Simulation summary

formula & symmetry & case & method & remark & result & experiment \\
\hline
B3 zinc oxide & - & Ru on the Zn site (Ru_Zn), 1 in 16 & DFT-HSE06 & doubtful: the moment doesn't fit the electron count, so bands are partly filled on this k-mesh & calculated max. energy gap near EF 1.325 eV; calculated HOMO-LUMO gap 0.000 eV; net spin magnetic moment per cell 4.25 μB; largest on-site spin moment 3.269 μB & undoped ZnO (zinc blende, F-43m): band gap = 3.27 eV \\
BaCuBiAs & P4/nmm & - & DFT-PBEsol & - & enthalpy of formation -0.56 eV atom⁻¹ & - \\
copper molybdate-III & P-1, triclinic & Ti on the Cu site (Ti_Cu), 1 in 4 & DFT-r2SCAN & not the ground state & calculated max. energy gap near EF 0.426 eV; calculated HOMO-LUMO gap 0.000 eV & - \\
ScMoO2 & R-3m, rhombohedral & (11-20)-oriented surface, 6.0 Å film & DFT-r2SCAN & doubtful: the gap is so narrow that the bands may be crossed or inverted & calculated energy band gap 0.06 eV & - \\
AlGaS3 & Cc, monoclinic & - & DFT-PBEsol & - & incompressibility 31 GPa & - \\
Ca2PbI6 & P-31m & sheet, 3 layers & r2SCAN+D3(BJ) & - & E_vac − E_CBM 2.85 eV & - \\
SrZn5 & P6/mmm, hexagonal & Zr on the Sr site (Zr_Sr), 1 in 6 & DFT-r2SCAN & - & electronic density of states near the Fermi level (within about 0.4 eV) 0.358 states/eV per atom & - \\
BiInS3 & Pnma, orthorhombic & (001)-oriented surface, 6.5 Å film & HISS & - & E_vac − E_CBM 3.76 eV & - \\
BaPt2Zn2 & I4/mmm, tetragonal & (100)-oriented surface, 10.8 Å film & AM05 & doubtful & electronic density of states near the Fermi level (within about 0.2 eV) 0.303 states/eV per atom & - \\
MgCuPI & Pmm2 & Te substituting for P, 12.5% Te & DFT-r2SCAN & - & lattice constant a 3.753 angstrom; length of lattice vector b 4.348 angstrom; unit cell dimension c 6.469 angstrom; average bond length at the dopant site (4 nearest neighbors) 2.686 angstrom; lattice volume change on a per-atom basis 2.310 % & - \\
Hf4Mn & I4/m, tetragonal & - & DFT-PBEsol & - & electronic density of states near the Fermi level (within about 0.2 eV) 0.950 states/eV per atom & - \\
Sr2Cu3Ga4Ge & P-4m2, tetragonal & Si on the Ga site (Si_Ga) (site 1 of 3), 12.5% Si & WC & - & electronic density of states near the Fermi level (within about 0.4 eV) 0.385 states/eV per atom & - \\